Simulation summary

crystal, space group, functional, calculated E_g [eV]
Ra2TeF2, P4/mmm, r²SCANh, 2.71